DFT results

Cr8PaTiSn7As7O48 (C2); r2SCAN+U; bulk modulus K: 221 GPa
CsYSiS4 (P212121); r²SCAN; bulk modulus K: 25 GPa
LiMg7V15PO32 (P1); r2SCAN+U; bulk modulus K: 168 GPa
Ta2Ni21B6 (Fm-3m); r²SCAN; bulk modulus K: 262 GPa
TiNb3O4 (Pm-3n); r²SCAN; bulk modulus K: 251 GPa
Ag7MnTiV7O8F32 (P1); r²SCAN; bulk modulus K: 33 GPa
Co6Ta2Mo2O17 (R32); r2SCAN+U+rVV10; bulk modulus K: 81 GPa
KBa7Sc4Nb4O24 (P-43m); GGA-PBEsol; bulk modulus K: 157 GPa
Zr4SiCN4 (R3m); r²SCAN; bulk modulus K: 246 GPa
orthorhombic gadolinium scandium oxide; r²SCAN; bulk modulus K: 177 GPa
Mg2V2C (P-3m1); LDA; bulk modulus K: 64 GPa
Li2ZnF4 (Fd-3m); r²SCAN; bulk modulus K: 75 GPa
titanium(IV) oxide (Fd-3m); r²SCAN; bulk modulus K: 118 GPa [experiment: TiO2 (tetragonal): bulk modulus 206 GPa (polycrystal, 293 K, isotropic average from single-crystal data)]
Pt3Te5Se (P31m); r2SCAN+rVV10; bulk modulus K: 59 GPa
Ac6AsS5 (P6_3/mmc); r²SCAN; bulk modulus K: 74 GPa
Nb5N6 (P6_3/mcm); r²SCAN; bulk modulus K: 288 GPa